Compound, Case, Functional, Remark, ⁷¹Ga quadrupole coupling constant (C_Q) [MHz]
amorphous InGaZnO₄ quenched at 270 K/ps, "Ga atom (bonded to 4 O at 1.83 to 1.96 Å), quenched structure 3, no defects", HSE06 on r2SCAN geometries, such values missed their lab check; a learned potential made the glass, 21.0